Relaxed structures from a DFT study of V on Al's site at the threading edge (a-type) dislocation in AlN (P63mc)

They can include metastable forms and reference structures, such as a clean host or a free molecule. Learned potentials proposed many of the starting structures, and made any amorphous part.

The defect in the dipole's cell (Al339N340V, charge +2), relaxed in r2SCAN:
680
Lattice="26.4386 0 -0.0002 1.6211 26.9622 -0.0001 0 0 9.9566" pbc="T T T"
Al 20.943 19.112 0.011
Al 23.493 19.066 0.005
Al 26.287 19.312 0.006
Al 18.104 19.355 0.012
Al 15.115 19.535 0.001
Al 23.993 21.897 0.041
Al 17.004 22.123 0.012
Al 27.327 22.069 0.008
Al 22.16 24.506 0.004
Al 18.812 24.639 0.004
Al 25.503 24.578 -0.001
Al 20.305 21.937 0.066
N 8.985 9.06 1.816
N 22.201 16.235 1.823
N 23.497 19.103 1.843
N 18.913 0.207 1.906
N 22.181 0.175 1.905
N 15.616 0.348 1.905
N 25.471 0.254 1.903
N 2.359 0.413 1.9
N 12.292 0.543 1.904
N 5.689 0.582 1.901
N 8.991 0.648 1.903
N 20.564 2.831 1.897
N 23.803 2.84 1.896
N 0.633 2.933 1.897
N 17.319 2.907 1.898
N 3.951 3.095 1.898
N 14.028 3.065 1.9
N 7.317 3.297 1.901
N 10.673 3.282 1.902
N 19.004 5.524 1.891
N 22.186 5.486 1.889
N 25.377 5.527 1.89
N 2.163 5.647 1.895
N 15.8 5.64 1.896
N 12.523 5.848 1.903
N 5.459 5.861 1.903
N 8.989 6.243 1.929
N 20.66 8.193 1.88
N 23.725 8.189 1.879
N 17.616 8.291 1.881
N 26.779 8.282 1.879
N 3.337 8.468 1.876
N 14.629 8.471 1.878
N 11.757 8.745 1.853
N 6.21 8.755 1.852
N 22.195 10.886 1.871
N 25.179 10.946 1.871
N 19.215 10.962 1.873
N 1.685 11.132 1.874
N 16.277 11.15 1.876
N 4.589 11.38 1.868
N 13.375 11.383 1.869
N 7.487 11.625 1.853
N 10.482 11.624 1.853
N 20.725 13.617 1.864
N 23.671 13.6 1.861
N 17.817 13.828 1.876
N 26.585 13.795 1.872
N 3.054 14.037 1.874
N 14.907 14.053 1.876
N 5.985 14.244 1.868
N 11.979 14.249 1.869
N 8.983 14.316 1.866
N 25.061 16.436 1.867
N 19.345 16.485 1.876
N 1.514 16.698 1.878
N 16.445 16.728 1.883
N 4.462 16.889 1.877
N 13.497 16.903 1.879
N 7.467 16.989 1.875
N 10.494 16.993 1.875
N 20.926 19.138 1.857
N 26.307 19.344 1.88
N 18.085 19.384 1.889
N 2.836 19.517 1.885
N 15.109 19.547 1.889
N 5.89 19.632 1.884
N 12.061 19.648 1.885
N 8.977 19.678 1.883
N 23.918 21.825 1.924
N 20.391 21.86 1.941
N 27.309 22.039 1.911
N 17.025 22.096 1.916
N 4.147 22.204 1.899
N 13.777 22.25 1.901
N 7.37 22.302 1.894
N 10.572 22.319 1.895
N 22.16 24.468 1.92
N 25.482 24.53 1.914
N 18.836 24.592 1.917
N 2.388 24.708 1.904
N 15.508 24.795 1.907
N 5.698 24.868 1.9
N 12.228 24.93 1.902
N 8.97 24.954 1.899
Al 22.2 17.954 2.429
Al 22.215 20.678 2.366
Al 18.927 2.023 2.478
Al 22.184 1.989 2.478
Al 25.455 2.061 2.477
Al 2.324 2.212 2.477
Al 15.644 2.16 2.478
Al 5.663 2.389 2.477
Al 12.318 2.357 2.477
Al 8.992 2.468 2.477
Al 20.586 4.633 2.476
Al 23.79 4.64 2.476
Al 0.577 4.729 2.477
Al 17.376 4.709 2.477
Al 3.85 4.886 2.479
Al 14.123 4.864 2.479
Al 7.215 5.093 2.497
Al 10.776 5.079 2.499
Al 19.104 7.32 2.478
Al 22.191 7.28 2.477
Al 25.284 7.321 2.477
Al 1.912 7.438 2.479
Al 16.05 7.435 2.48
Al 4.907 7.627 2.481
Al 13.063 7.619 2.481
Al 7.727 7.934 2.488
Al 10.237 7.923 2.486
Al 20.683 9.977 2.475
Al 23.706 9.973 2.475
Al 17.687 10.082 2.477
Al 26.71 10.072 2.475
Al 3.224 10.263 2.474
Al 14.742 10.27 2.475
Al 6.122 10.528 2.469
Al 11.845 10.523 2.469
Al 8.984 10.759 2.467
Al 19.211 12.737 2.475
Al 22.194 12.652 2.472
Al 25.184 12.719 2.473
Al 1.678 12.922 2.473
Al 16.287 12.943 2.475
Al 4.586 13.165 2.472
Al 13.379 13.171 2.473
Al 7.502 13.374 2.473
Al 10.464 13.374 2.473
Al 23.686 15.348 2.466
Al 20.706 15.368 2.469
Al 17.812 15.613 2.478
Al 26.593 15.575 2.474
Al 3.053 15.825 2.475
Al 14.909 15.843 2.477
Al 5.994 16.016 2.475
Al 11.968 16.023 2.476
Al 8.982 16.085 2.475
Al 24.986 18.21 2.454
Al 19.423 18.267 2.467
Al 1.419 18.487 2.483
Al 16.533 18.519 2.485
Al 4.402 18.671 2.477
Al 13.549 18.687 2.479
Al 7.447 18.769 2.476
Al 10.508 18.773 2.476
Al 18.6 21.129 2.468
Al 25.733 21.074 2.467
Al 2.579 21.289 2.476
Al 15.336 21.324 2.478
Al 5.792 21.414 2.475
Al 12.147 21.432 2.477
Al 8.974 21.462 2.476
Al 23.836 23.644 2.483
Al 20.473 23.679 2.482
Al 27.208 23.832 2.481
Al 17.115 23.895 2.483
Al 4.086 23.994 2.478
Al 13.83 24.045 2.48
Al 7.353 24.094 2.477
Al 10.589 24.113 2.478
Al 22.163 26.303 2.48
Al 18.858 26.416 2.48
Al 25.463 26.351 2.48
Al 2.354 26.507 2.479
Al 15.534 26.604 2.479
Al 5.678 26.667 2.477
Al 12.24 26.737 2.477
Al 8.971 26.758 2.476
N 7.696 7.841 4.339
N 10.27 7.833 4.34
N 8.984 10.729 4.325
N 7.509 13.356 4.349
N 10.458 13.356 4.35
N 23.689 15.33 4.346
N 22.196 17.897 4.287
N 24.982 18.177 4.333
N 18.928 2.035 4.39
N 22.184 2.001 4.388
N 25.454 2.08 4.387
N 2.323 2.238 4.387
N 15.643 2.179 4.39
N 5.666 2.416 4.392
N 12.315 2.38 4.393
N 8.992 2.49 4.393
N 20.588 4.643 4.38
N 0.571 4.745 4.38
N 17.381 4.719 4.382
N 23.788 4.652 4.379
N 3.844 4.907 4.385
N 14.129 4.88 4.386
N 7.229 5.124 4.393
N 10.761 5.11 4.393
N 19.11 7.318 4.37
N 22.191 7.283 4.369
N 25.278 7.322 4.368
N 1.896 7.431 4.367
N 16.067 7.425 4.368
N 4.874 7.602 4.36
N 13.097 7.593 4.361
N 20.681 9.973 4.363
N 23.706 9.969 4.362
N 17.684 10.07 4.365
N 26.713 10.061 4.362
N 3.228 10.245 4.362
N 14.74 10.251 4.364
N 6.125 10.501 4.35
N 11.843 10.495 4.352
N 22.193 12.647 4.356
N 19.203 12.725 4.361
N 25.191 12.708 4.357
N 1.689 12.905 4.361
N 16.279 12.927 4.365
N 4.598 13.146 4.36
N 13.369 13.151 4.362
N 20.701 15.351 4.35
N 17.813 15.6 4.366
N 26.596 15.558 4.358
N 3.057 15.81 4.366
N 14.908 15.828 4.369
N 5.998 16.005 4.362
N 11.965 16.011 4.363
N 8.982 16.076 4.36
N 19.435 18.25 4.355
N 1.399 18.474 4.377
N 16.554 18.508 4.382
N 4.391 18.667 4.374
N 13.56 18.681 4.376
N 7.444 18.768 4.372
N 10.512 18.772 4.372
N 22.255 20.657 4.425
N 18.626 21.131 4.416
N 25.683 21.07 4.416
N 2.552 21.298 4.395
N 15.358 21.331 4.396
N 5.781 21.425 4.385
N 12.157 21.44 4.386
N 8.974 21.472 4.382
N 23.828 23.643 4.412
N 20.467 23.695 4.412
N 27.197 23.846 4.398
N 17.121 23.909 4.401
N 4.079 24.015 4.391
N 7.352 24.113 4.387
N 10.592 24.129 4.388
N 13.835 24.06 4.392
N 22.161 26.308 4.4
N 18.856 26.433 4.397
N 25.46 26.363 4.396
N 2.351 26.531 4.391
N 15.534 26.625 4.394
N 5.679 26.693 4.39
N 8.973 26.78 4.39
N 12.24 26.757 4.391
Al 5.446 5.87 4.937
Al 12.532 5.856 4.938
Al 8.983 6.3 4.859
Al 8.985 8.999 4.937
Al 22.202 16.2 4.919
Al 23.476 19.039 4.863
Al 20.969 19.092 4.875
Al 18.909 0.241 4.97
Al 22.185 0.207 4.969
Al 25.481 0.29 4.967
Al 2.366 0.449 4.966
Al 15.603 0.386 4.968
Al 5.692 0.611 4.964
Al 12.283 0.574 4.965
Al 8.988 0.673 4.963
Al 17.316 2.932 4.964
Al 20.565 2.855 4.965
Al 23.806 2.865 4.964
Al 0.637 2.961 4.962
Al 3.953 3.124 4.96
Al 14.023 3.093 4.961
Al 7.317 3.325 4.954
Al 10.669 3.312 4.954
Al 19.008 5.534 4.96
Al 22.188 5.497 4.961
Al 25.375 5.539 4.959
Al 15.808 5.649 4.956
Al 2.155 5.659 4.954
Al 20.66 8.186 4.962
Al 23.726 8.183 4.962
Al 17.617 8.279 4.963
Al 26.779 8.273 4.962
Al 3.333 8.45 4.961
Al 14.633 8.452 4.962
Al 6.216 8.717 4.952
Al 11.752 8.707 4.952
Al 19.205 10.939 4.964
Al 22.195 10.866 4.963
Al 25.189 10.925 4.962
Al 1.7 11.107 4.961
Al 16.263 11.124 4.963
Al 4.605 11.352 4.959
Al 13.359 11.355 4.96
Al 7.5 11.593 4.957
Al 10.469 11.592 4.957
Al 20.714 13.583 4.961
Al 23.68 13.566 4.96
Al 17.796 13.797 4.963
Al 26.607 13.763 4.961
Al 3.077 14.009 4.962
Al 14.886 14.024 4.964
Al 6.002 14.221 4.962
Al 11.962 14.225 4.963
Al 8.983 14.298 4.96
Al 25.077 16.399 4.952
Al 19.333 16.452 4.956
Al 1.53 16.669 4.967
Al 16.429 16.7 4.97
Al 4.475 16.87 4.967
Al 13.484 16.884 4.969
Al 7.472 16.977 4.966
Al 10.489 16.981 4.966
Al 26.281 19.309 4.974
Al 18.104 19.355 4.981
Al 2.831 19.508 4.974
Al 15.112 19.536 4.977
Al 5.889 19.631 4.971
Al 12.06 19.645 4.972
Al 8.977 19.678 4.969
Al 20.277 21.945 5.011
Al 23.937 21.854 4.989
Al 17 22.124 4.983
Al 27.318 22.065 4.98
Al 4.151 22.225 4.973
Al 7.372 22.318 4.969
Al 10.57 22.333 4.969
Al 13.77 22.266 4.974
Al 22.16 24.505 4.979
Al 18.809 24.643 4.976
Al 25.497 24.567 4.973
Al 2.398 24.743 4.972
Al 15.493 24.828 4.973
Al 5.704 24.897 4.969
Al 8.971 24.977 4.967
Al 12.221 24.954 4.969
N 11.758 8.745 6.832
N 6.21 8.755 6.83
N 8.985 9.06 6.795
N 22.195 10.886 6.849
N 25.178 10.945 6.849
N 4.589 11.38 6.846
N 13.376 11.384 6.848
N 7.487 11.625 6.831
N 10.482 11.624 6.832
N 20.732 13.623 6.841
N 23.666 13.602 6.838
N 26.587 13.784 6.848
N 5.985 14.245 6.846
N 11.98 14.25 6.847
N 8.983 14.317 6.844
N 22.203 16.279 6.819
N 25.074 16.404 6.835
N 19.346 16.476 6.845
N 23.513 18.955 6.773
N 20.944 19.096 6.799
N 18.913 0.204 6.885
N 22.18 0.171 6.883
N 25.469 0.25 6.881
N 15.616 0.347 6.883
N 2.358 0.412 6.879
N 12.292 0.543 6.882
N 5.689 0.582 6.879
N 8.991 0.648 6.881
N 20.564 2.83 6.875
N 23.802 2.839 6.874
N 0.633 2.931 6.875
N 17.319 2.906 6.877
N 3.95 3.095 6.876
N 14.028 3.064 6.878
N 7.317 3.297 6.88
N 10.673 3.282 6.88
N 19.004 5.524 6.87
N 22.186 5.485 6.868
N 25.376 5.526 6.869
N 2.162 5.646 6.873
N 15.8 5.64 6.875
N 12.523 5.848 6.882
N 5.459 5.861 6.881
N 8.989 6.244 6.907
N 20.66 8.192 6.858
N 23.725 8.188 6.858
N 17.617 8.291 6.859
N 26.778 8.281 6.858
N 3.337 8.467 6.854
N 14.629 8.471 6.856
N 19.218 10.963 6.851
N 1.686 11.129 6.851
N 16.278 11.15 6.854
N 17.819 13.826 6.853
N 3.053 14.037 6.852
N 14.909 14.054 6.855
N 1.511 16.698 6.857
N 16.449 16.73 6.861
N 4.461 16.89 6.855
N 13.499 16.904 6.857
N 7.467 16.989 6.853
N 10.495 16.993 6.854
N 26.274 19.331 6.862
N 18.114 19.381 6.868
N 2.831 19.519 6.862
N 15.116 19.549 6.867
N 5.888 19.632 6.862
N 12.063 19.648 6.864
N 8.977 19.678 6.862
N 20.404 21.848 6.906
N 23.858 21.782 6.908
N 27.301 22.032 6.888
N 17.025 22.094 6.891
N 4.146 22.204 6.877
N 7.37 22.302 6.872
N 10.572 22.319 6.873
N 13.777 22.25 6.879
N 22.156 24.462 6.898
N 25.477 24.516 6.89
N 18.835 24.587 6.892
N 2.385 24.704 6.883
N 15.508 24.794 6.885
N 5.697 24.868 6.878
N 12.227 24.93 6.88
N 8.97 24.954 6.877
Al 6.122 10.528 7.448
Al 11.845 10.523 7.448
Al 8.984 10.759 7.445
Al 4.587 13.165 7.45
V 22.208 18.021 7.404
Al 22.097 20.921 7.429
Al 25.736 21.068 7.45
Al 18.927 2.022 7.456
Al 22.184 1.987 7.456
Al 25.454 2.059 7.455
Al 2.324 2.211 7.455
Al 15.644 2.16 7.456
Al 5.663 2.389 7.455
Al 12.318 2.357 7.456
Al 8.992 2.468 7.455
Al 20.586 4.632 7.455
Al 23.79 4.639 7.454
Al 0.576 4.728 7.455
Al 17.376 4.708 7.455
Al 3.85 4.886 7.457
Al 14.123 4.864 7.457
Al 7.215 5.093 7.475
Al 10.776 5.079 7.477
Al 19.104 7.32 7.456
Al 22.191 7.279 7.455
Al 25.284 7.32 7.455
Al 1.912 7.438 7.457
Al 16.051 7.435 7.458
Al 4.907 7.627 7.459
Al 13.064 7.619 7.459
Al 7.727 7.934 7.466
Al 10.237 7.923 7.464
Al 20.683 9.976 7.454
Al 23.705 9.971 7.453
Al 17.688 10.083 7.455
Al 26.71 10.071 7.454
Al 3.225 10.262 7.452
Al 14.743 10.27 7.453
Al 22.194 12.649 7.453
Al 19.213 12.737 7.453
Al 25.183 12.715 7.451
Al 1.68 12.916 7.451
Al 16.288 12.942 7.453
Al 13.38 13.171 7.451
Al 7.502 13.374 7.451
Al 10.465 13.375 7.451
Al 23.71 15.334 7.454
Al 20.687 15.36 7.458
Al 17.807 15.605 7.455
Al 26.606 15.555 7.452
Al 3.055 15.826 7.453
Al 14.91 15.844 7.456
Al 5.994 16.017 7.453
Al 11.969 16.023 7.454
Al 8.982 16.085 7.453
Al 25.038 18.135 7.472
Al 19.394 18.224 7.47
Al 1.42 18.487 7.456
Al 16.535 18.52 7.462
Al 4.401 18.672 7.456
Al 13.551 18.688 7.458
Al 7.447 18.769 7.454
Al 10.509 18.774 7.455
Al 18.575 21.129 7.465
Al 2.579 21.29 7.454
Al 15.332 21.326 7.459
Al 5.792 21.414 7.454
Al 12.146 21.433 7.456
Al 8.974 21.462 7.454
Al 23.835 23.642 7.454
Al 20.465 23.698 7.464
Al 27.208 23.827 7.459
Al 17.111 23.895 7.463
Al 4.086 23.993 7.456
Al 13.829 24.045 7.459
Al 7.353 24.094 7.455
Al 10.589 24.113 7.456
Al 22.163 26.303 7.46
Al 25.462 26.346 7.456
Al 18.857 26.416 7.459
Al 2.353 26.505 7.457
Al 15.534 26.604 7.458
Al 5.678 26.666 7.455
Al 12.24 26.737 7.456
Al 8.971 26.758 7.454
N 22.206 17.937 9.238
N 19.111 7.319 9.348
N 22.191 7.283 9.348
N 25.278 7.323 9.347
N 1.896 7.432 9.345
N 16.067 7.425 9.346
N 4.874 7.602 9.338
N 13.097 7.593 9.34
N 7.696 7.841 9.318
N 10.27 7.833 9.318
N 20.682 9.974 9.341
N 23.706 9.971 9.341
N 17.684 10.071 9.342
N 26.713 10.063 9.34
N 3.227 10.246 9.34
N 14.74 10.251 9.342
N 6.125 10.501 9.328
N 11.843 10.495 9.33
N 8.984 10.73 9.303
N 19.205 12.729 9.337
N 22.193 12.651 9.335
N 25.189 12.711 9.334
N 1.688 12.906 9.34
N 16.279 12.927 9.343
N 4.597 13.146 9.337
N 13.369 13.152 9.339
N 7.509 13.356 9.327
N 10.458 13.356 9.328
N 23.689 15.339 9.317
N 20.702 15.36 9.322
N 17.816 15.601 9.342
N 26.592 15.561 9.338
N 3.056 15.81 9.343
N 14.909 15.828 9.346
N 5.997 16.005 9.34
N 11.966 16.011 9.341
N 8.982 16.076 9.338
N 19.45 18.246 9.335
N 24.965 18.181 9.33
N 1.396 18.474 9.347
N 7.443 18.768 9.35
N 18.927 2.035 9.367
N 22.184 2.001 9.366
N 25.455 2.082 9.364
N 2.323 2.238 9.365
N 15.644 2.179 9.368
N 5.666 2.416 9.37
N 12.315 2.379 9.371
N 8.992 2.49 9.371
N 20.588 4.643 9.358
N 0.571 4.746 9.359
N 17.382 4.719 9.36
N 23.788 4.653 9.357
N 3.844 4.907 9.363
N 14.129 4.88 9.365
N 7.229 5.124 9.371
N 10.761 5.11 9.371
N 16.559 18.507 9.354
N 4.389 18.667 9.351
N 13.563 18.681 9.354
N 10.513 18.772 9.351
N 22.153 20.704 9.395
N 18.627 21.13 9.394
N 25.687 21.073 9.387
N 2.553 21.297 9.373
N 15.359 21.33 9.375
N 5.782 21.425 9.363
N 12.157 21.44 9.364
N 8.975 21.472 9.361
N 20.469 23.69 9.384
N 23.836 23.655 9.377
N 27.199 23.847 9.375
N 17.122 23.907 9.379
N 4.08 24.014 9.369
N 7.352 24.113 9.366
N 10.593 24.129 9.366
N 13.836 24.06 9.371
N 22.161 26.308 9.377
N 18.857 26.43 9.375
N 25.462 26.368 9.372
N 2.352 26.532 9.369
N 15.534 26.624 9.373
N 5.679 26.693 9.368
N 8.973 26.78 9.368
N 12.241 26.757 9.37
Al 8.983 6.3 9.837
Al 18.908 0.24 9.949
Al 22.185 0.208 9.948
Al 25.482 0.293 9.946
Al 2.367 0.45 9.944
Al 15.604 0.385 9.947
Al 5.693 0.611 9.942
Al 12.283 0.573 9.943
Al 8.988 0.673 9.941
Al 17.316 2.932 9.942
Al 20.565 2.855 9.943
Al 23.806 2.866 9.942
Al 0.638 2.962 9.94
Al 3.953 3.125 9.938
Al 14.023 3.093 9.939
Al 7.317 3.325 9.932
Al 10.669 3.312 9.932
Al 19.008 5.534 9.938
Al 22.188 5.497 9.939
Al 25.375 5.539 9.937
Al 15.808 5.65 9.934
Al 2.155 5.659 9.933
Al 5.446 5.87 9.916
Al 12.533 5.856 9.916
Al 20.66 8.187 9.941
Al 23.726 8.184 9.94
Al 17.617 8.28 9.941
Al 26.778 8.274 9.94
Al 3.333 8.45 9.94
Al 14.633 8.452 9.941
Al 6.216 8.717 9.93
Al 11.752 8.707 9.93
Al 8.985 8.999 9.915
Al 19.205 10.941 9.943
Al 22.195 10.868 9.943
Al 25.189 10.927 9.942
Al 1.7 11.108 9.941
Al 16.263 11.125 9.942
Al 4.605 11.353 9.938
Al 13.36 11.355 9.939
Al 7.5 11.593 9.935
Al 10.469 11.592 9.935
Al 20.714 13.585 9.946
Al 23.681 13.568 9.945
Al 17.796 13.797 9.944
Al 26.606 13.764 9.943
Al 3.077 14.009 9.941
Al 14.886 14.024 9.943
Al 6.002 14.221 9.94
Al 11.962 14.225 9.941
Al 8.983 14.298 9.938
Al 22.202 16.186 9.933
Al 1.53 16.67 9.947
Al 4.474 16.87 9.946
Al 13.485 16.884 9.948
Al 7.472 16.977 9.944
Al 10.49 16.981 9.944
Al 5.889 19.63 9.949
Al 8.977 19.678 9.947
Al 7.372 22.318 9.948
Al 10.57 22.333 9.948
Al 5.705 24.897 9.947
Al 8.971 24.977 9.946
Al 12.221 24.954 9.947
Al 19.331 16.449 9.955
Al 25.076 16.398 9.953
Al 16.429 16.699 9.951
Al 2.829 19.507 9.955
Al 12.061 19.645 9.95
Al 4.152 22.225 9.952
Al 13.771 22.266 9.953
Al 2.4 24.745 9.951
Al 15.494 24.828 9.952
